Calculated properties

InPtLa (P$\bar{6}$2m); Meep, on r²SCAN; wire-grid extinction ratio at 365 nm 28.3 dB; wire-grid transmittance at 365 nm 65 %
TiScO (P4/nmm), gap: HSE06, wavelength: 365, period: 100, width: 30, height: 150; Meep, on PBEsol; wire-grid extinction ratio at 365 nm 22.6 dB; wire-grid transmittance at 365 nm 65 %
Co$_{2}$GeAs (P2$_{1}$/c); Meep, on r²SCAN; wire-grid extinction ratio at 365 nm 35.4 dB; wire-grid transmittance at 365 nm 63 %
211 MAX phase AlTi$_{2}$C; Meep, on r²SCAN; wire-grid extinction ratio at 365 nm 30.1 dB; wire-grid transmittance at 365 nm 65 %
Ru$_{3}$YB$_{2}$ (P6/mmm); Meep, on r²SCAN; wire-grid extinction ratio at 365 nm 32.7 dB; wire-grid transmittance at 365 nm 65 %
Sc5N4 (I4/m); Meep, on r²SCAN; wire-grid extinction ratio at 365 nm 15.0 dB; wire-grid transmittance at 365 nm 73 %
AgNbS2 (P63/mmc); Meep, on r²SCAN+rVV10; wire-grid extinction ratio at 365 nm 26.1 dB; wire-grid transmittance at 365 nm 67 %
MoNbTe$_{4}$ (P$\bar{6}$m2), gap: HSE06, wavelength: 365, period: 100, width: 30, height: 150; Meep, on r²SCAN; wire-grid extinction ratio at 365 nm 36.5 dB; wire-grid transmittance at 365 nm 62 %
GaMg$_{6}$Li (Amm2); Meep, on r²SCAN; wire-grid extinction ratio at 365 nm 22.6 dB; wire-grid transmittance at 365 nm 82 %
Cu16Zn6Si7 (Fm-3m); Meep, on r²SCAN; wire-grid extinction ratio at 365 nm 30.2 dB; wire-grid transmittance at 365 nm 71 %
La3FeO6 (Cmc21); Meep, on r²SCAN+U with the gap of HSE06; wire-grid extinction ratio at 365 nm 0.0 dB; wire-grid transmittance at 365 nm 96 %
In$_{2}$GeTe (I$\bar{4}$2d); Meep, on r²SCAN+rVV10 with the gap of HSE06; wire-grid extinction ratio at 365 nm 31.6 dB; wire-grid transmittance at 365 nm 64 %
ZnAgCa$_{3}$ (P2$_{1}$/m); Meep, on r²SCAN; wire-grid extinction ratio at 365 nm 7.3 dB; wire-grid transmittance at 365 nm 48 %
VIrO$_{5}$ (C2/c); Meep, on r²SCAN+U; wire-grid extinction ratio at 365 nm 15.5 dB; wire-grid transmittance at 365 nm 69 %
Al$_{2}$Co$_{3}$Hf (P$\bar{3}$m1); Meep, on r²SCAN; wire-grid extinction ratio at 365 nm 30.0 dB; wire-grid transmittance at 365 nm 65 %
Re$_{2}$N (P6$_{3}$/mmc), gap: HSE06, wavelength: 365, period: 100, width: 30, height: 150; Meep, on PBEsol; wire-grid extinction ratio at 365 nm 58.4 dB; wire-grid transmittance at 365 nm 59 %
La2ZnNiO6 (R-3), gap: G0W0, wavelength: 365, period: 100, width: 30, height: 150; Meep, on r²SCAN+U with the gap of G0W0@r²SCAN; wire-grid extinction ratio at 365 nm 17.2 dB; wire-grid transmittance at 365 nm 63 %
Sr$_{7}$Na (Fm$\bar{3}$m); Meep, on r²SCAN; wire-grid extinction ratio at 365 nm 4.8 dB; wire-grid transmittance at 365 nm 44 %
MgCd3 (P63/mmc), gap: HSE06, wavelength: 365, period: 100, width: 30, height: 150; Meep, on r²SCAN; wire-grid extinction ratio at 365 nm 25.9 dB; wire-grid transmittance at 365 nm 84 %
GaCo$_{4}$Ti$_{3}$ (R$\bar{3}$m); Meep, on r²SCAN; wire-grid extinction ratio at 365 nm 41.2 dB; wire-grid transmittance at 365 nm 65 %
AuTlSb (Pna21); Meep, on r²SCAN; wire-grid extinction ratio at 365 nm 28.2 dB; wire-grid transmittance at 365 nm 70 %
Os$_{3}$ScB$_{2}$ (P6/mmm); Meep, on r²SCAN; wire-grid extinction ratio at 365 nm 34.2 dB; wire-grid transmittance at 365 nm 65 %
iron orthogermanate (Fd$\bar{3}$m); Meep, on r²SCAN+U with the gap of HSE06; wire-grid extinction ratio at 365 nm 0.8 dB; wire-grid transmittance at 365 nm 94 %
Sc$_{3}$Te$_{3}$Se (I4$_{1}$32); Meep, on r²SCAN+rVV10; wire-grid extinction ratio at 365 nm 21.0 dB; wire-grid transmittance at 365 nm 69 %
Zr$_{3}$Cu$_{3}$Te$_{8}$ (R$\bar{3}$m); Meep, on r²SCAN; wire-grid extinction ratio at 365 nm 16.9 dB; wire-grid transmittance at 365 nm 71 %
Ni$_{5}$YB$_{2}$ (Immm); Meep, on r²SCAN; wire-grid extinction ratio at 365 nm 24.5 dB; wire-grid transmittance at 365 nm 66 %
AlHo$_{2}$S (Cmcm); Meep, on r²SCAN+rVV10; wire-grid extinction ratio at 365 nm 13.4 dB; wire-grid transmittance at 365 nm 65 %
SnNi$_{2}$Sc$_{2}$ (P4/mbm); Meep, on r²SCAN; wire-grid extinction ratio at 365 nm 29.1 dB; wire-grid transmittance at 365 nm 66 %
Zn$_{3}$Ag$_{2}$Na (P6/mmm); Meep, on r²SCAN; wire-grid extinction ratio at 365 nm 19.7 dB; wire-grid transmittance at 365 nm 67 %
As2TeSe5 (Cmcm); Meep, on r²SCAN+D4 with the gap of HSE06; wire-grid extinction ratio at 365 nm 25.1 dB; wire-grid transmittance at 365 nm 65 %
Ti$_{4}$HfN$_{4}$ (I4/m), gap: HSE06, wavelength: 365, period: 40, width: 12, height: 150; Meep, on r²SCAN; wire-grid extinction ratio at 365 nm 17.9 dB; wire-grid transmittance at 365 nm 72 %
Ti$_{2}$Na$_{2}$As$_{2}$O (I4/mmm); Meep, on r²SCAN with the gap of HSE06; wire-grid extinction ratio at 365 nm 29.9 dB; wire-grid transmittance at 365 nm 65 %